First-principles data

We ran r²SCAN on HSE06 geometries on F on N's site next to Mn on Ga's site in wurtzite GaN in P63mc (charge +1, spin 5/2, about Cs symmetry, nucleus: Ga with 4 N at 1.90 to 1.97 Å, 3.2 Å from the atom with the most spin, mean of 2 alike) and found that its net spin on the atom (in its Voronoi cell) is 0.012 electrons. When Hf on Al's site next to a vacancy of O in rhombohedral LaAlO3 in R-3c (in its lowest form at each charge) is calculated with r2SCAN (remark: rough, as the host's stress is far from linear; not checked against measurements), the pressure coefficient of the transition level's height above the valence band (+1/0) is 1 meV/GPa and the pressure coefficient of the transition level's depth below the conduction band (+1/0) is -7 meV/GPa. When one Ar atom captured by the N monovacancy in trigonal Ta2N in P-31m (Ar–vacancy pair on the most favourable inequivalent N site, first shell 4 Ta and 2 N, host Ta moved off-site) is calculated with r²SCAN+rVV10 on rescaled r²SCAN geometries (remark: not checked against measurements; the lowest interstitial has a host atom off its site, which may take a high barrier to reach; in the undisturbed crystal it would dissolve less, bind to vacancies more strongly and perhaps move faster), the binding energy of interstitial Ar to the vacancy (positive if they attract, without zero-point energy) is 1.20 eV and the binding energy of interstitial Ar to the vacancy (positive if they attract, with zero-point energy from r2SCAN) is 1.20 eV. We ran r²SCAN+rVV10 on Mg_2 on single-layer MoTe2 (most stable structure that is 3D or stands on the surface) and found that its shortest Mg-Mg distance within the cluster is 3.07 Å, its shortest distance to a surface Te atom is 3.00 Å, its net Bader charge on the cluster is 0.89 e, its net Hirshfeld spin moment on the cluster is 0.5 μB and its adhesion energy against the free cluster frozen in this shape (positive if bound) is 0.73 eV. When the Vac_O-Hf_Al associate in alpha-Al2O3 (charge -2, spin 1/2, about C1 symmetry, nucleus: Al with 3 O at 1.78 to 1.88 Å, 2.57 Å from the atom with the most spin) is calculated with PBEsol on HSE06 geometries (remark: the isotropic part lacks core polarization), the isotropic ²⁷Al hyperfine coupling a is 100 MHz and the axial ²⁷Al hyperfine coupling b (A∥ = a + 2b) is 4.90 MHz. We ran harmonic transition-state theory on rev-vdW-DF2 on the NiSi(010) surface step CH3CHNCH3(ad) → CH3CNCH3(ad) + H(ad) (Ni/Si-terminated, cell edges b < a < c) (remark: this method missed its lab check on barriers) and found that its log10 of the forward rate constant in s⁻¹ (200 °C) is 7.2, its log10 of the forward rate constant in s⁻¹ (300 °C) is 8.3, its log10 of the forward rate constant in s⁻¹ (400 °C) is 9.2, its log10 of the backward rate constant in s⁻¹ (300 °C, per site at unit coverages) is 6.7 and its log10 of the reaction probability per collision from the gas (300 °C) is 0.0. When the gas-phase dissociation SeH(OSiMe3)⁺ → SeH + OSiMe3⁺ (rearranged) is calculated with ωB97M-V//ωB97X-D3(BJ) (remark: not checked against measurements), the dissociation energy at 0 K is 0.34 eV. We ran HSE06 ΔSCF on an O atom (bonded to 2 Si at 1.62 Å with an angle of 148°; 3.3 Å from the defect's centre; 2.5 Å into the amorphous SiO2 from the Si0.75Ge0.25/SiO2 interface at the channel's upper face) at a Si dangling bond (backed by one Ge, one O and one Si) with added NH2 (charge 0; 0.3 Å into the amorphous SiO2 from the Si0.75Ge0.25/SiO2 interface at the channel's upper face) in a stack of HfO2/SiO2 on strained Si0.75Ge0.25(001) with the in-plane lattice constant of Si (remark: atoms' shifts narrowly missed their lab check; one small model of the interface; the alloy is an ordered stand-in) and found that its core-level O 1s binding-energy shift (relative to the same atom without the defect) is 0.10 eV. When interstitial Ni in HfC in Fm-3m is calculated with PBEsol on r²SCAN geometries (remark: not checked against measurements), the solution energy (against bulk Ni) is 4.95 eV. When one triplet O2 molecule in non-crystalline ZrO2 (at one cell's bottleneck, in a ring of 5 Zr and 5 O atoms, centred 1.09 Å from the nearest atom of the undisturbed glass, closest contact O to O 2.15 Å, at the transition state) is calculated with r²SCAN+rVV10 (remark: a learned potential made the glass; bonds of the glass change; the search can miss sites where the gas takes an electron or reacts; for the intact gas, which may also react with the glass; the gas is partly an ion, which semilocal DFT favours; some of the gas's spin passes to the glass; one of the path's saddles is unconfirmed, so the barrier may be too low; a lower path may be missing), the Bader charge of the molecule is -0.35 e, the share of the free molecule's spin that stays on it is 0.79, the bond length in the molecule is 1.283 Å, the largest displacement of an atom of the glass is 1.73 Å, the strain energy of the glass is 3.87 eV and the strain energy that stays once the gas is removed is 1.00 eV. We ran r²SCAN on r²SCAN+rVV10 geometries on one Kr atom in amorphous InGaZnO4 (at one cell's lowest site, centred 1.67 Å from the nearest atom of the undisturbed glass, closest contact Kr to O 2.75 Å) (remark: not checked against measurements; a learned potential made the glass; bonds of the glass change; the energy may include a settling of the glass) and found that its solution energy (from the free gas, negative if bound) is 2.02 eV. When Sr on Hf's site next to a vacancy of O in HfO2 in Pca21 (in its lowest form at each charge) is calculated with HSE06 (remark: not checked against measurements), the relaxation volume (charge 0) is 9.2 Å³, the slope of the formation energy with tensile biaxial strain in the (001) plane (charge 0) is -118 meV/% and the slope of the formation energy with tensile strain under uniaxial stress along [100] (charge 0) is -60 meV/%.